DFT results

amorphous InGaZnO4 of low density (5.24 g/cm³), O atom (bonded to 3 In and 1 Ga; to 2 In and 1 Ga without the defect; 3.19 Å from the defect) at an O vacancy holding one H (charge +1; as H on metal; the missing O was bonded to 1 In, 1 Ga and 1 Zn; nearest metals Zn at 1.8 Å, In at 2.0 Å, Ga at 2.8 Å, Zn at 3.0 Å and Zn at 3.3 Å); r2SCAN (remark: not checked against measurements; a learned potential made the glass; the structure isn't a minimum in HSE06; without the cell's charged background, about 0.2 eV higher per unit of positive charge; with the core hole its sign may differ); initial-state O 1s core-level binding energy shift relative to the O average in the defect-free film: 0.84 eV; initial-state chemical shift of the O 1s XPS binding energy from the same atom's defect-free value: 0.17 eV
indium zinc oxide (amorphous, 5 In per 1 Zn), O atom (bonded to 3 In and 1 Zn; 3.90 Å from the defect) at interstitial H (charge -1; as a hydroxyl; nearest metals In at 2.4 Å, In at 2.7 Å, In at 2.7 Å, In at 2.7 Å and In at 2.8 Å); r2SCAN (remark: not checked against measurements; a learned potential made the glass; it may ionize in a larger cell; metals trap two of the electrons, and in HSE06 such forms are almost never as stable as charge +1; without the cell's charged background, about 0.2 eV higher per unit of positive charge; with the core hole its sign may differ); initial-state O 1s core-level binding energy shift relative to the O average in the defect-free film: 0.26 eV; initial-state chemical shift of the O 1s XPS binding energy from the same atom's defect-free value: 0.21 eV
amorphous In-Ga-Zn oxide (In:Ga:Zn = 4:2:3), O atom (bonded to 2 In, 1 Ga and 1 Zn; to 2 In and 1 Ga without the defect; 3.61 Å from the defect) at interstitial H (charge -1; as a hydroxyl; nearest metals In at 2.3 Å, In at 2.5 Å, Zn at 2.5 Å, In at 2.6 Å and In at 2.8 Å); r2SCAN (remark: not checked against measurements; a learned potential made the glass; metals trap two of the electrons, and in HSE06 such forms are almost never as stable as charge +1; without the cell's charged background, about 0.2 eV higher per unit of positive charge; with the core hole its sign may differ); initial-state O 1s core-level binding energy shift relative to the O average in the defect-free film: -0.13 eV; initial-state chemical shift of the O 1s XPS binding energy from the same atom's defect-free value: -0.04 eV
indium gallium oxide (amorphous, 1 In per 1 Ga), O atom (bonded to 2 In and 1 Ga; 2.83 Å from the defect) at an O vacancy (charge 0; the missing O was bonded to 1 In and 2 Ga; nearest metals Ga at 1.5 Å, Ga at 1.6 Å, In at 2.3 Å, In at 3.5 Å and Ga at 3.6 Å); r2SCAN (remark: not checked against measurements; a learned potential made the glass; includes a lasting rearrangement of the glass; with the core hole its sign may differ); initial-state O 1s core-level binding energy shift relative to the O average in the defect-free film: -0.26 eV; initial-state chemical shift of the O 1s XPS binding energy from the same atom's defect-free value: -0.11 eV
amorphous oxide with a metal composition of In:Ga:Zn = 5:1:3, O atom (bonded to 2 In and 2 Zn; 3.37 Å from the defect) at an O vacancy (charge 0; the missing O was bonded to 2 In and 1 Zn; nearest metals In at 1.4 Å, In at 2.1 Å, Zn at 2.2 Å, In at 3.2 Å and Zn at 3.3 Å); r2SCAN (remark: not checked against measurements; a learned potential made the glass; with the core hole its sign may differ); initial-state O 1s core-level binding energy shift relative to the O average in the defect-free film: 0.22 eV; initial-state chemical shift of the O 1s XPS binding energy from the same atom's defect-free value: 0.03 eV